Simulation summary

GGA-PBEsol run on orthorhombic Zr3NbN2 (space group Amm2) finished: volume = 15.1 Å³ per atom
rev-vdW-DF2 run on COF2 (space group Cmcm) finished: volume = 15.0 Å³ per atom
r²SCAN run on monoclinic Gd2W2O9 (space group P2_1/c) finished: volume = 12.4 Å³ per atom
r2SCAN+rVV10 run on rhombohedral K4CaI6 (space group R-3c) finished: volume = 41.5 Å³ per atom